NiTa3 in Pm-3n, Co replacing Ni (Co_Ni), 1 out of 8 / PET-OMat-S (machine-learned potential) / substitution energy: 0.02 eV
Ti2Hf2CN3 in P4/mmm, S replacing C (S_C), 1 out of 4 / DFT (r2SCAN) / substitution energy: 0.47 eV
Sn3ZrS4Se4 in C2/m, Te replacing S (Te_S) (next to 2 Sn and 1 Zr), 1 out of 8 / r2SCAN+SOC (remark: doubtful: it includes the strain energy of another functional's geometry) / substitution energy: 0.84 eV
Ga4Al2P3Sb3 in Pm, Zn substituting for Ga (next to 1 P and 3 Sb), 1 in 8 / r2SCAN+D4+SOC / substitution energy: 0.37 eV
ZrHfAsP in P-3m1, Ta replacing Hf (Ta_Hf), 1 out of 8 / DFT (PBEsol) / substitution energy: 1.33 eV
CoPd3Si4 in Pm, Al substituting for Co, 1 in 4 / r2SCAN+rVV10 / substitution energy: 1.74 eV
Bi2Ti4O11 (bismuth tetratitanate) in P-1, Se replacing O (Se_O) (site 5 of 6), 1 out of 22 / r2SCAN+D3(BJ) / substitution energy: 5.27 eV
BaSb2P in C2/m, K replacing Ba (K_Ba), 1 out of 8 / WC (remark: doubtful: it includes the strain energy of another functional's geometry) / substitution energy: 1.73 eV
Ba3Sn2O7 in Cmmm, S substituting for O (site 4 of 4), 1 in 14 / DFT (LDA) (remark: doubtful: it includes the strain energy of another functional's geometry) / substitution energy: 1.78 eV
BaTiO3 (BTO) in C2221, As replacing O (As_O) (site 5 of 5), 1 out of 18 / MS1 (remark: doubtful: it includes the strain energy of another functional's geometry) / substitution energy: 7.53 eV
AgPtF4 in Fmmm, Hg replacing Ag (Hg_Ag), 1 out of 4 / DFT (r2SCAN) / substitution energy: -0.63 eV
CoCu2Al2 in I4mm, Ni substituting for Co, 1 in 5 / DFT (PBEsol) / substitution energy: -0.38 eV